α-quartz SiO2(0001) with 9.7 geminal silanols per nm², reaction O-H* + InMe3 → O-InMe2* + CH4 (first ligand exchange), slab model with a 1.44 nm² lateral cell
functional: r²SCAN+rVV10
ZPE(TS) − ZPE(adsorbed state): -0.08 eV
zero-point energy correction to the transition-state energy relative to the separated reactants: -0.05 eV
ΔE_ZPE of adsorption, prior to reaction: 0.03 eV
difference in zero-point energy between the separated products and the separated reactants (products minus reactants): 0.02 eV